Q: What does BEEF-vdW on rescaled rev-vdW-DF2 geometries give for Si in place of one Ta atom 0.8 Å below the Si-terminated TaSi2(10-12) surface (Si relaxes off the site) (remark: the same calculation in rev-vdW-DF2 missed its lab check on pure metals)?
A: The Si_Ta defect formation energy with chemical potentials from solid Si and solid Ta is 2.50 eV and the segregation energy relative to the equivalent site 4.2 Å below the surface (negative if this site is favored) is -1.55 eV.

Task: estimate the r²SCAN result for substitutional Rh on the W site in amorphous W2C (average over sites) (remark: not checked against measurements; a learned potential made the glass).
Answer: E_sub (vs. bulk Rh and bulk W) -0.08 eV

Task: estimate the r²SCAN+rVV10 on rescaled rev-vdW-DF2 geometries result for Mg in place of one Cu atom 1.2 Å below the Cu(110) surface (remark: the same calculation in rev-vdW-DF2 missed its lab check on pure metals).
Answer: Mg_Cu defect formation energy with chemical potentials from solid Mg and solid Cu -0.12 eV and segregation energy relative to the equivalent site 3.7 Å below the surface (negative if this site is favored) -0.21 eV

Task: estimate the RPBE on rescaled rev-vdW-DF2 geometries result for substitutional B at a lattice site 4.5 Å below the stepped Rh(211) surface (B shifts off the site during geometry optimization) (remark: the same calculation in rev-vdW-DF2 missed its lab check on pure metals).
Answer: E_form(B_Rh) with respect to BH3(g) − 3/2 H2(g) and solid Rh 0.23 eV

Q: What does BEEF-vdW on rescaled rev-vdW-DF2 geometries give for a single Sn-for-Ir substitution 2.3 Å under the mixed Al–Ir termination of IrAl(110) (remark: the same calculation in rev-vdW-DF2 missed its lab check on pure metals)?
A: The substitutional energy of Sn at the Ir site (reference states: crystalline α-Sn and Ir) is 3.00 eV and the segregation energy relative to the equivalent site 4.4 Å below the surface (negative if this site is favored) is -1.10 eV.

Q: What does r²SCAN+rVV10 on rescaled rev-vdW-DF2 geometries give for a single N dopant replacing a host atom 5.2 Å under the Mo(111) surface (N shifts off the site during geometry optimization) (remark: the same calculation in rev-vdW-DF2 missed its lab check on pure metals)?
A: The E_form(N_Mo) with respect to NH3(g) − 3/2 H2(g) and solid Mo is 2.75 eV.

Task: estimate the RPBE on r²SCAN geometries result for substitutional Ir on the W site in amorphous W36Si14N50 (average over sites) (remark: not checked against measurements; a learned potential made the glass; the glass settled further at some sites).
Answer: E_sub (vs. bulk Ir and bulk W) 0.22 eV

Task: estimate the RPBE on rescaled rev-vdW-DF2 geometries result for Sn substituting for one Si atom at a depth of 2.5 Å in Si-terminated tetragonal MoSi2(112) (remark: the same calculation in rev-vdW-DF2 missed its lab check on pure metals).
Answer: substitutional energy of Sn at the Si site (reference states: crystalline α-Sn and Si) 2.30 eV and segregation energy relative to the equivalent site 4.4 Å below the surface (negative if this site is favored) 0.33 eV

Q: What does RPBE on rescaled rev-vdW-DF2 geometries give for one fluorine atom incorporated in delta-phase Ni2Si at the nickel lattice site 4.4 Å below the (100) surface terminated by nickel (axes chosen so that b < a < c) (remark: the same calculation in rev-vdW-DF2 missed its lab check on pure metals; the clean slab may be magnetic)?
A: The formation energy of substitutional F on the Ni site, with μ_F from gas-phase HF − ½ H2 and μ_Ni from ferromagnetic bulk Ni is 3.37 eV.

Task: estimate the RPBE on rescaled rev-vdW-DF2 geometries result for a single F dopant replacing a host atom 4.5 Å under the Ti(0001) surface (F shifts off the site during geometry optimization) (remark: the same calculation in rev-vdW-DF2 missed its lab check on pure metals; magnetic, but relaxed without spin).
Answer: E_f(F_Ti) vs. HF(g) − 0.5 H2(g) and solid Ti 0.81 eV

Task: estimate the RPBE on rescaled rev-vdW-DF2 geometries result for Nb substituting for one Ti atom at a depth of 1.0 Å in Si-terminated C54 TiSi2(111) (axes chosen so that a < b < c) (remark: the same calculation in rev-vdW-DF2 missed its lab check on pure metals; the clean surface is partly reconstructed).
Answer: Nb_Ti defect formation energy with chemical potentials from solid Nb and solid Ti 0.15 eV

Q: What does RPBE on r²SCAN geometries give for substitutional Rh on the Ti site in amorphous TiB2 (average over sites) (remark: not checked against measurements; a learned potential made the glass)?
A: The E_sub (vs. bulk Rh and bulk Ti) is 1.07 eV.

Q: What does PBEsol on r²SCAN geometries give for substitutional Ir on the W site in amorphous WN (average over sites) (remark: not checked against measurements; a learned potential made the glass)?
A: The E_sub (vs. bulk Ir and bulk W) is 1.78 eV.

Task: estimate the RPBE on rescaled rev-vdW-DF2 geometries result for Ru in place of one Ti atom 1.3 Å below the Al-terminated Al3Ti(110) surface (remark: the same calculation in rev-vdW-DF2 missed its lab check on pure metals).
Answer: Ru_Ti defect formation energy with chemical potentials from solid Ru and solid Ti -0.17 eV and segregation energy relative to the equivalent site 4.0 Å below the surface (negative if this site is favored) 0.01 eV

Q: What does rev-vdW-DF2 give for a single Pd-for-Sc substitution 2.6 Å under the mixed Al–Sc termination of Al3Sc(111) (remark: this method missed its lab check on pure metals)?
A: The Pd_Sc defect formation energy with chemical potentials from solid Pd and solid Sc is 0.72 eV and the segregation energy relative to the equivalent site 4.9 Å below the surface (negative if this site is favored) is -0.53 eV.

Q: What does BEEF-vdW on rescaled rev-vdW-DF2 geometries give for stepped Ir(211) with one top-plane Ir atom replaced by Ga (remark: the same calculation in rev-vdW-DF2 missed its lab check on pure metals)?
A: The E_form(Ga_Ir) with respect to GaH3(g) − 3/2 H2(g) and solid Ir is -3.21 eV and the segregation energy relative to the equivalent site 4.6 Å below the surface (negative if this site is favored) is -1.66 eV.

Q: What does RPBE on rescaled rev-vdW-DF2 geometries give for Cu in place of one Zr atom 4.6 Å below the Si-terminated ZrSi2(021) surface (axes c < a < b, Cu relaxes off the site) (remark: the same calculation in rev-vdW-DF2 missed its lab check on pure metals)?
A: The Cu_Zr defect formation energy with chemical potentials from solid Cu and solid Zr is 3.73 eV.

Task: estimate the RPBE on r²SCAN geometries result for substitutional Ta on the Ti site in amorphous Ti42C17N41 (average over sites) (remark: not checked against measurements; a learned potential made the glass).
Answer: E_sub (vs. bulk Ta and bulk Ti) 0.82 eV

Q: What does BEEF-vdW on rescaled rev-vdW-DF2 geometries give for the Si-terminated CoSi2(111) slab with P substituted at one Si site 6.1 Å below the surface (remark: the same calculation in rev-vdW-DF2 missed its lab check on pure metals; the thin clean slab is slightly more stable with its upper planes slid)?
A: The E_form(P_Si) with respect to PH3(g) − 3/2 H2(g) and solid Si is -0.05 eV.

Task: estimate the rev-vdW-DF2 result for Mo in place of one Al atom 2.1 Å below the Al/Ni-terminated NiAl(110) surface (remark: this method missed its lab check on pure metals).
Answer: Mo_Al defect formation energy with chemical potentials from solid Mo and solid Al 1.93 eV and segregation energy relative to the equivalent site 4.2 Å below the surface (negative if this site is favored) -0.38 eV

Task: estimate the RPBE on rescaled rev-vdW-DF2 geometries result for Ge in place of one Rh atom 2.3 Å below the Al/Rh-terminated RhAl(110) surface (remark: the same calculation in rev-vdW-DF2 missed its lab check on pure metals; metastable, as a structure with a displaced host atom lies lower).
Answer: Ge_Rh defect formation energy with chemical potentials from solid Ge and solid Rh 2.82 eV and segregation energy relative to the equivalent site 4.3 Å below the surface (negative if this site is favored) -0.78 eV

Task: estimate the rev-vdW-DF2 result for the Si-terminated NbSi2(10-12) slab with In substituted at one Si site 4.1 Å below the surface (remark: this method missed its lab check on pure metals).
Answer: E_form(In_Si) with respect to InH3(g) − 3/2 H2(g) and solid Si -0.25 eV

Task: estimate the BEEF-vdW on rescaled rev-vdW-DF2 geometries result for a single C-for-Si substitution in the terminating Si plane of NiSi2(111) (C shifts off the site during geometry optimization) (remark: the same calculation in rev-vdW-DF2 missed its lab check on pure metals).
Answer: ΔE_sub for C replacing Si, with μ(C) = E(CH4, gas) − 2 E(H2, gas) and μ(Si) = E(solid Si) per atom 4.27 eV

Q: What does r²SCAN+rVV10 on rescaled rev-vdW-DF2 geometries give for a single Ti dopant replacing a host atom 4.2 Å under the Ru(0001) surface (remark: the same calculation in rev-vdW-DF2 missed its lab check on pure metals)?
A: The Ti_Ru defect formation energy with chemical potentials from solid Ti and solid Ru is -1.03 eV.